Simulation summary

compound	case	method	remark	reaction energy (each species adsorbed separately) [eV]
reaction SiN(C(CH3)(NCH(CH3)2))(CH(CH3)2)* → iPr-amd* + Si* on Co/Si-terminated CoSi2(110)	iPr-amd: N,N'-diisopropylacetamidinate	r²SCAN+rVV10//rev-vdW-DF2	not checked against measurements	0.32